DFT results

With r2SCAN, we obtain for Sr2CrPd3As4 (P-4m2) a field gradient Vzz (Sr) of 0.74 ×10²¹ V/m², a field gradient's asymmetry (Sr) of 0.16, a quadrupole coupling size (Sr) of 5.44 MHz, a highest NQR line (Sr) of 0.904 MHz, a field gradient Vzz (Cr) of 0.09 ×10²¹ V/m² and a field gradient's asymmetry (Cr) of 0.00. With r2SCAN, we obtain for Ru2ZnSi (Cmcm) a field gradient Vzz (Ru) of 1.65 ×10²¹ V/m², a field gradient's asymmetry (Ru) of 0.83, a quadrupole coupling size (Ru) of 18.4 MHz, a highest NQR line (Ru) of 5.00 MHz, a field gradient Vzz (Zn) of -2.55 ×10²¹ V/m² and a field gradient's asymmetry (Zn) of 0.08. With r²SCAN+rVV10, we obtain for Rb3Pb2USe6 (C2/m) a field gradient Vzz (Pb) of -1.55 ×10²¹ V/m² and a field gradient's asymmetry (Pb) of 0.78. With r2SCAN, we obtain for TiNb2Si6 (C222) a field gradient Vzz (Ti) of 1.66 ×10²¹ V/m², a field gradient's asymmetry (Ti) of 0.79, a quadrupole coupling size (Ti) of 9.93 MHz, a highest NQR line (Ti) of 1.99 MHz, a field gradient Vzz (Nb) of 1.89 ×10²¹ V/m² and a field gradient's asymmetry (Nb) of 0.60.